Calculated properties

N$_{2}$⁺ + Ru(CO)$_{4}$ + 2e⁻ fragmentation channel of gas-phase Ru(CO)$_{4}$(N$_{2}$) under electron impact | B2GP-PLYP-D3(BJ)//ωB97X-D3(BJ) (remark: not checked against measurements) | E$_{th}$ (thermochemical, 0 K) 15.93 eV
dissociative ionization of gaseous Ni(C$_{2}$H$_{4}$)(CO)$_{3}$ to Ni(C$_{2}$H$_{4}$)(CO)$_{2}$⁺ + CO + 2e⁻ by electron impact | PBE0-D3(BJ)//ωB97X-D3(BJ) (remark: not checked against measurements; the double hybrid and the other functionals disagree) | E$_{th}$ (thermochemical, 0 K) 8.31 eV
gas-phase electron-impact dissociative ionization YH$_{3}$ + e⁻ → H⁺ + YH$_{2}$ + 2e⁻ | CCSD(T)//ωB97X-D3(BJ) (remark: not checked against measurements) | E$_{th}$ (thermochemical, 0 K) 16.69 eV
formation of the MnCl$_{2}$⁺/O⁻ ion pair in electron collisions with free MnOCl$_{2}$ molecules | B2GP-PLYP-D3(BJ)//ωB97X-D3(BJ) (remark: not checked against measurements; spin-contaminated) | E$_{th}$ (thermochemical, 0 K) 11.18 eV
gas-phase dissociative electron attachment e⁻ + CH2NHMe → NHMe⁻ + CH2, parent molecule: methylaminomethyl radical | ωB97M-V//ωB97X-D3(BJ) (remark: not checked against measurements) | E$_{th}$ (thermochemical, 0 K) 3.89 eV
the gas-phase dissociative ionization e⁻ + CF3OCHF2 → CF3OCF2⁺ + H + 2 e⁻, parent molecule: difluoromethyl trifluoromethyl ether | ωB97M-V//ωB97X-D3(BJ) | E$_{th}$ (thermochemical, 0 K) 12.47 eV
the gas-phase dissociative ionization e⁻ + MoBr(CO) → MoBr⁺ + CO + 2 e⁻ | PBE0-D3(BJ)//ωB97X-D3(BJ) (remark: not checked against measurements) | E$_{th}$ (thermochemical, 0 K) 9.63 eV
gas-phase dissociative electron attachment e⁻ + AlF3(OMe2) → AlF3⁻ + Me2O | r2SCAN-D4//ωB97X-D3(BJ) (remark: not checked against measurements) | E$_{th}$ (thermochemical, 0 K) 0.47 eV
the gas-phase ion-pair formation e⁻ + GeMe3Et → GeMe2Et⁺ + CH3⁻ + e⁻ | ωB97M-V//ωB97X-D3(BJ) (remark: not checked against measurements) | E$_{th}$ (thermochemical, 0 K) 9.54 eV
gas-phase DEA reaction e⁻ + GeCl → Ge⁻ + Cl | CCSD(T)//ωB97X-D3(BJ) (remark: not checked against measurements) | E$_{th}$ (thermochemical, 0 K) 2.70 eV
gas-phase dissociative electron attachment e⁻ + BMe2(NEt2) → BMe(NEt2) + CH3⁻ | B2GP-PLYP-D3(BJ)//ωB97X-D3(BJ) (remark: not checked against measurements) | E$_{th}$ (thermochemical, 0 K) 4.32 eV
formation of the MoF$_{2}$Cl⁺/Cl⁻ ion pair in electron collisions with free MoF$_{2}$Cl$_{2}$ molecules | PBE0-D3(BJ)//ωB97X-D3(BJ) (remark: not checked against measurements) | E$_{th}$ (thermochemical, 0 K) 9.08 eV
gas-phase electron-impact dissociative ionization TaF$_{5}$(C$_{2}$H$_{4}$) + e⁻ → F⁺ + TaF$_{4}$(C$_{2}$H$_{4}$) + 2e⁻ | PBE0-D3(BJ)//ωB97X-D3(BJ) (remark: not checked against measurements) | E$_{th}$ (thermochemical, 0 K) 22.85 eV
gas-phase ion-pair formation e⁻ + PH2(SiMe3) → PH(SiMe3)⁺ (rearranged) + H⁻ + e⁻ | B2GP-PLYP-D3(BJ)//ωB97X-D3(BJ) (remark: not checked against measurements) | E$_{th}$ (thermochemical, 0 K) 10.06 eV
gas-phase dissociative ionization e⁻ + Ga(O)Me → GaMe + O⁺ + 2 e⁻ | ωB97M-V//ωB97X-D3(BJ) (remark: not checked against measurements) | E$_{th}$ (thermochemical, 0 K) 18.01 eV
gas-phase dissociative attachment (e + Ga(NCO)$_{2}$ → NCO⁻ + Ga(NCO)) | B2GP-PLYP-D3(BJ)//ωB97X-D3(BJ) (remark: not checked against measurements) | E$_{th}$ (thermochemical, 0 K) -1.42 eV
formation of the WClBr$_{3}$⁺/Cl⁻ ion pair in electron collisions with free WCl$_{2}$Br$_{3}$ molecules | PBE0-D3(BJ)//ωB97X-D3(BJ) (remark: not checked against measurements) | E$_{th}$ (thermochemical, 0 K) 7.05 eV
the gas-phase dissociative ionization e⁻ + SiCl(NMe2) → Si(NMe2) + Cl⁺ + 2 e⁻ | B2GP-PLYP-D3(BJ)//ωB97X-D3(BJ) (remark: not checked against measurements) | E$_{th}$ (thermochemical, 0 K) 17.34 eV
gas-phase dissociative electron attachment e⁻ + NiCp(OH) → Ni(OH) + Cp⁻ | r2SCAN-D4//ωB97X-D3(BJ) (remark: not checked against measurements) | E$_{th}$ (thermochemical, 0 K) 1.99 eV
gas-phase dissociative electron attachment e⁻ + CF3COF → CF3 + FCO⁻ (much stretched), parent molecule: trifluoroacetyl fluoride | B2GP-PLYP-D3(BJ)//ωB97X-D3(BJ) (remark: not checked against measurements) | E$_{th}$ (thermochemical, 0 K) 1.41 eV
the gas-phase dissociative electron attachment e⁻ + Ni(C2H4)(CO)3 → Ni(C2H4)(CO)2⁻ + CO | PBE0-D3(BJ)//ωB97X-D3(BJ) (remark: not checked against measurements; the double hybrid and the other functionals disagree) | E$_{th}$ (thermochemical, 0 K) 0.28 eV
gas-phase electron-impact dissociative ionization e + GaCl$_{3}$(CO) → GaCl$_{2}$(CO)⁺ + Cl + 2e | ωB97M-V//ωB97X-D3(BJ) (remark: not checked against measurements) | E$_{th}$ (thermochemical, 0 K) 11.74 eV
gas-phase ion-pair formation e⁻ + AlCl(OiPr) → AlCl⁻ + OiPr⁺ (rearranged) + e⁻ | PBE0-D3(BJ)//ωB97X-D3(BJ) (remark: not checked against measurements) | E$_{th}$ (thermochemical, 0 K) 8.22 eV
the gas-phase dissociative electron attachment e⁻ + AlMeCl2 → AlMeCl⁻ + Cl | CCSD(T)//ωB97X-D3(BJ) (remark: not checked against measurements) | E$_{th}$ (thermochemical, 0 K) 3.53 eV